Computed values

formula	system	method	remark	O K-edge XAS peak position (5th of 5 peaks) [eV]
InGaZnO₄ (amorphous, quench rate = 270 K/ps)	O atom (neighbours Zn at 1.96 Å (which has 4 O), Zn at 1.98 Å (4 O), In at 2.05 Å (4 O); 2.93 Å from the defect) at an O vacancy (charge +2; the missing O was bonded to 1 In and 2 Zn; nearest metals Zn at 1.9 Å, Zn at 2.3 Å, In at 2.4 Å, Zn at 3.3 Å and In at 3.3 Å), 1 eV broadening applied, energy calibrant: measured ZnO peak	LAK with a full core hole on r²SCAN geometries	such values missed their lab check; a learned potential made the glass	546.6